{"compound": "Fm-3m PbS(100) on P63/mmc Li3P(0001), fit 4", "method": "r2SCAN+rVV10 with HSE06 band edges", "valence offset (film less substrate) [eV]": 0.0251, "conduction offset (film less substrate) [eV]": -0.816}
{"compound": "P6_3/mmc Ta4AlC3 (0001)/Fm-3m ZrC (100) stack", "method": "r2SCAN+rVV10", "work of separation [J/m²]": 3.31, "shortest distance across [Å]": 2.23, "contact potential [eV]": 0.807}
{"compound": "P2_13 RhSi (111) on top of P6_3/mmc WSe2 (0001)", "method": "r2SCAN+rVV10 with HSE06 band edges", "remark": "this method failed a lab check: a barrier's change between two metals on one substrate", "electron barrier [eV]": 0.610, "hole barrier [eV]": 0.805}
{"compound": "NiGeTeO6", "space_group": "P4_2nm", "method": "r2SCAN+U", "net magnetic moment [μB per atom]": 0.00}
{"compound": "Co5Fe4", "space_group": "I4/mmm", "method": "r2SCAN", "largest atomic moment [μB]": 2.96, "magnetisation [T]": 2.36, "size of the spin polarisation at Fermi level [%]": 58, "lead of parallel spins over the best other order [meV per magnetic atom]": 225}
{"compound": "P2_1/c Ba2TiO4 (001)/Pnnm Bi2O2S (110) stack", "method": "r2SCAN+rVV10 with HSE06 band edges", "valence offset (film less substrate) [eV]": -1.36, "conduction offset (film less substrate) [eV]": 3.06}
{"compound": "1L-HfS2/1L-PtSe2", "method": "HSE06 with r2SCAN's spin-orbit shift", "calculated lower sheet's gap [eV]": 1.74, "calculated upper sheet's gap [eV]": 2.01}
{"compound": "Hf2TiN3", "space_group": "I4/mmm", "method": "r2SCAN+rVV10", "work of adhesion to Mg(0001) by r2SCAN+rVV10 [J/m²]": 1.17, "energy of the interface with Mg(0001) by r2SCAN+rVV10 [J/m²]": 1.13, "wetting ratio with Mg(0001) by r2SCAN+rVV10": 0.826}
{"compound": "P2_1/c Pd7Se2 (10-1)/Fm-3m Au (111) stack", "method": "r2SCAN+rVV10", "work of separation [J/m²]": 2.21, "shortest distance across [Å]": 2.58, "contact potential [eV]": -0.367}
{"compound": "P4/mbm Mo3B2(201) on P6/mmm BaAg5(10-10)", "method": "r2SCAN+rVV10", "work of separation [J/m²]": 2.47, "shortest distance across [Å]": 2.38, "contact potential [eV]": 0.576}
{"compound": "P6_3/mmc Nb2GaC (0001)/R-3m RbErS2 (0001) stack", "method": "r2SCAN+rVV10", "remark": "this method failed a lab check: work of separation", "work of separation [J/m²]": 0.366}
{"compound": "Fm-3m Al (111)/R-3m RbTbSe2 (0001) stack", "method": "r2SCAN+rVV10", "remark": "this method failed a lab check: work of separation", "work of separation [J/m²]": 0.266}
{"compound": "P63/mmc AlTi4N3(0001) on R-3m Sb2Te2Se(0001), fit 2", "method": "r2SCAN+rVV10", "shortest distance across [Å]": 2.64, "interface dipole [eV]": 0.539}
{"compound": "Pcca BiGaO3 (001)/P-4m2 Si3Ge (112) [diamond structure (110)] stack", "method": "r2SCAN+rVV10 with HSE06 band edges", "valence offset (film less substrate) [eV]": -2.27, "conduction offset (film less substrate) [eV]": -0.157}
{"compound": "Fm-3m GeTe (110)/R-3m Sr3P2O8 (01-12) stack", "method": "r2SCAN+rVV10 with HSE06 band edges", "valence offset (film less substrate) [eV]": 3.80, "conduction offset (film less substrate) [eV]": -3.46}
{"compound": "Fm-3m Cu(100) on Fd-3m Ca2Nb2O7(110)", "method": "r2SCAN+rVV10 with HSE06 band edges", "remark": "this method failed a lab check: a barrier's change between two metals on one substrate", "electron barrier [eV]": 0.806, "hole barrier [eV]": 2.12}